Simulation summary

r²SCAN predicts that Sr on the In site (Sr_In) in bixbyite diindium trioxide (S6 site of the In sublattice, net charge -1) has a Sr self-force constant along the softest principal axis of 5.8 eV/Å², an intermediate principal on-site spring constant k_mid of strontium of 14.2 eV/Å² and an on-site force constant of Sr along the stiffest direction of 14.2 eV/Å².